Calculated properties

| crystal | space group | case | theory | remark | result |
|---|---|---|---|---|---|
| ZrTi2N3 | I4/mmm | - | MACE-MPA-0 (machine-learned potential) | - | V/N 10.7 Å3/atom |
| (0 1 0)-oriented ZnSnAsP surface | Cc | 8.1 Å film | r²SCAN | - | VBM depth below vacuum 5.25 eV |
| CuZr2 | C2/m | - | PW91 | - | electronic density of states near the Fermi level (within about 0.4 eV) 1.008 states/eV per atom |
| InGa2Al3P6 | P31m | - | DFT-LDA | - | electron effective mass 0.30 m_0 |
| C15 ZrV2 | Fd-3m | neutral Zr on the vanadium site, 24-atom cell | GGA-PBEsol | - | electronic density of states near the Fermi level (within about 0.4 eV) 1.597 states/eV per atom |
| LiCuIn2Se4 | I-4 | neutral Cu-on-In antisite (site 2 of 2), 32-atom cell | RPBE+D3 | doubtful | net spin magnetic moment per cell 0.450 μ_B; largest atomic spin magnetic moment 0.066 μ_B |
| HfZr2Ti3N6 | C2/m | (100) surface, 4.7 Å film | GGA-PBEsol | - | electronic density of states near the Fermi level (within about 0.2 eV) 0.518 states/eV per atom |
| AuSb2 | Pa-3 | As at the Sb position, 1 in 16 | GGA-PBE | - | ΔE_sub 0.20 eV |
| IrPtGeSi | Pmc2_1 | - | MACE-MPA-0 (machine-learned potential) | - | V/N 15.5 Å3/atom |
| Na2AgIn3S6 | C2/m | - | HSE06@PBE | - | calculated band gap 1.85 eV |
| (0 0 1)-oriented Ir2Al9 surface | P2_1/c | 4.4 Å film | GGA-PBE | - | work function φ 4.41 eV |
| Ti2TaVSi4 | Pmm2 | Zr substituting for V, 1 in 4 | GGA-PBE | - | a-axis length 3.576 Å; b lattice parameter 7.467 Å; c-axis lattice parameter 4.474 Å; mean dopant–neighbour distance over the 12 closest atoms 2.880 Å; relative change in volume per atom 2.312 % |
| ordered Sr0.5Ca0.5O | P-6m2 | - | r2SCAN+rVV10 | doubtful: it includes the strain energy of another functional's geometry | formation energy from the elements -3.05 eV per atom |
| (1 1 0)-oriented HP3-SiS2 surface | - | 8.0 Å film | HSE06@PBE | - | calculated band gap 3.47 eV |
| Cu3MgCd2P4 | P-42m | - | GGA-PBEsol | - | theoretical density 5.194 g/cm^3; average distance from each atom to its closest neighbor 2.420 Å; a-axis length 5.692 Å; c-axis lattice parameter 5.562 Å; average distance d_avg from Cd to the 8 nearest atoms 2.728 Å; average distance d_avg from Mg to the 8 nearest atoms 2.730 Å |
| NbP | I41md | Hf substituting for Nb, 1 in 18 | r²SCAN | - | ΔE_sub -0.25 eV |